When RbNi2F5 [Imma] is calculated with DFT-r2SCAN, the largest atomic spin magnetic moment is 1.780 μB.

We ran DFT-r2SCAN on a 2D slab of germanium(II) sulfide (-2.4% biaxial strain in its plane) and found that its mean nearest-neighbour (NN) spacing is 2.382 angstrom, its thickness excluding van der Waals radii is 2.620 angstrom, its d_min(S–first shell) is 2.382 angstrom and its longest S bond length in the first coordination shell is 2.414 angstrom.